First-principles data

* a-InGaO (In:Ga = 1:1), O atom (bonded to 2 In and 2 Ga; 2.72 Å from the defect) at an O vacancy holding two H (charge +2; as one H on metal and a hydroxyl; the missing O was bonded to 3 Ga; nearest metals Ga at 1.9 Å, Ga at 2.0 Å, Ga at 2.4 Å, In at 3.3 Å and Ga at 3.3 Å): HSE06 on r2SCAN geometries (remark: such values missed their lab check; a learned potential made the glass) quadrupole coupling C_Q of ¹⁷O 3.96 MHz
* amorphous In-Ga-Zn oxide (In:Ga:Zn = 2:3:1), O atom (bonded to 1 In and 3 Ga; 3.41 Å from the defect) at an O vacancy (charge +2; the missing O was bonded to 1 In and 2 Ga; nearest metals Ga at 1.9 Å, Ga at 2.3 Å, In at 2.5 Å, In at 3.0 Å and Ga at 3.2 Å): LAK on r2SCAN geometries (remark: such values missed their lab check; a learned potential made the glass) quadrupole coupling C_Q of ¹⁷O 3.67 MHz
* a-InZnO (In:Zn = 1:2), O atom (bonded to 1 In and 3 Zn at 1.97 to 2.10 Å), no defects, quench #5: HSE06 on r2SCAN geometries (remark: such values missed their lab check; a learned potential made the glass) quadrupole coupling C_Q of ¹⁷O -1.81 MHz
* a-InGaO (In:Ga = 1:5), O atom (bonded to 3 Ga; 2.69 Å from the defect) at an O vacancy holding one H (charge -1; as H on metal; the missing O was bonded to 1 In and 2 Ga; nearest metals Ga at 1.4 Å, Ga at 1.6 Å, In at 2.4 Å, Ga at 2.9 Å and Ga at 3.4 Å): HSE06 on r2SCAN geometries (remark: such values missed their lab check; a learned potential made the glass; metals trap two of the electrons, and in HSE06 such forms are almost never as stable as charge +1) quadrupole coupling C_Q of ¹⁷O 5.90 MHz
* a-GaZnO (Ga:Zn = 2:1), O atom (bonded to 2 Ga and 2 Zn; 3.58 Å from the defect) at an O vacancy holding one H (charge +1; as H on metal; the missing O was bonded to 3 Ga; nearest metals Ga at 1.8 Å, Ga at 1.9 Å, Ga at 2.9 Å, Ga at 3.5 Å and Zn at 3.5 Å): LAK on r2SCAN geometries (remark: such values missed their lab check; a learned potential made the glass) quadrupole coupling C_Q of ¹⁷O -4.17 MHz
* a-GaZnO (Ga:Zn = 1:1), O atom (bonded to 3 Ga; 3.17 Å from the defect) at an O vacancy (charge 0; the missing O was bonded to 2 Ga and 1 Zn; nearest metals Zn at 1.4 Å, Ga at 1.7 Å, Ga at 3.0 Å, Ga at 3.1 Å and Ga at 3.4 Å): DFT-r2SCAN (remark: such values missed their lab check; a learned potential made the glass) quadrupole coupling C_Q of ¹⁷O 5.74 MHz, field-gradient asymmetry η 0.32
* amorphous InGaZnO4 generated with a cooling rate of 3 K/ps, O atom (bonded to 1 In and 3 Zn; 3.18 Å from the defect) at interstitial H (charge +1; as a hydroxyl; nearest metals Zn at 2.3 Å, Zn at 2.4 Å, Zn at 2.5 Å, Ga at 2.6 Å and In at 2.9 Å): LAK on r2SCAN geometries (remark: such values missed their lab check; a learned potential made the glass; includes a lasting rearrangement of the glass) quadrupole coupling C_Q of ¹⁷O -2.72 MHz
* a-InZnO (In:Zn = 2:1), O atom (bonded to 3 In and 1 Zn; 3.42 Å from the defect) at interstitial H (charge +1; as a hydroxyl; nearest metals Zn at 2.5 Å, In at 2.6 Å, In at 2.7 Å, In at 3.1 Å and Zn at 3.1 Å): DFT-r2SCAN (remark: such values missed their lab check; a learned potential made the glass; includes a lasting rearrangement of the glass) quadrupole coupling C_Q of ¹⁷O -2.71 MHz, field-gradient asymmetry η 0.63
* amorphous In-Ga-Zn-O (In:Ga:Zn = 2:1:1), O atom (bonded to 3 In and 1 Zn; 3.94 Å from the defect) at interstitial H (charge +1; as a hydroxyl; nearest metals Zn at 2.5 Å, In at 2.6 Å, Zn at 2.7 Å, Ga at 2.9 Å and Zn at 2.9 Å): LAK on r2SCAN geometries (remark: such values missed their lab check; a learned potential made the glass; includes a lasting rearrangement of the glass; the sign means little, as η is near 1) quadrupole coupling C_Q of ¹⁷O -1.18 MHz
* amorphous In-Ga-Zn oxide (In:Ga:Zn = 2:1:2), O atom (bonded to 3 In and 1 Ga; 3.10 Å from the defect) at an O vacancy holding one H (charge +1; as H on metal; the missing O was bonded to 2 In and 1 Ga; nearest metals In at 2.0 Å, Ga at 2.0 Å, In at 2.1 Å, Ga at 3.2 Å and Zn at 3.6 Å): DFT-r2SCAN (remark: such values missed their lab check; a learned potential made the glass; includes a lasting rearrangement of the glass) quadrupole coupling C_Q of ¹⁷O 2.81 MHz, field-gradient asymmetry η 0.48
* amorphous Ga-Zn oxide (Ga:Zn = 1:2), O atom (bonded to 4 Zn at 1.91 to 2.08 Å), defect-free, quenched sample 4: HSE06 on r2SCAN geometries (remark: such values missed their lab check; a learned potential made the glass) quadrupole coupling C_Q of ¹⁷O -2.46 MHz
* amorphous In-Ga-Zn-O (In:Ga:Zn = 4:1:1), O atom (bonded to 1 In and 2 Zn; 2.51 Å from the defect) at interstitial H (charge -1; as H on metal; nearest metals Ga at 1.6 Å, Zn at 1.8 Å, In at 2.5 Å, Zn at 2.7 Å and Ga at 3.1 Å): HSE06 on r2SCAN geometries (remark: such values missed their lab check; a learned potential made the glass; usually not the lowest form at this charge; includes a lasting rearrangement of the glass) quadrupole coupling C_Q of ¹⁷O 4.99 MHz